{"compound": "WS3", "space_group": "P6/mmm", "method": "DFT (LDA)", "remark": "doubtful: it includes the strain energy of another functional's geometry", "energy relative to the P4/ncc structure [meV/atom]": 284.8}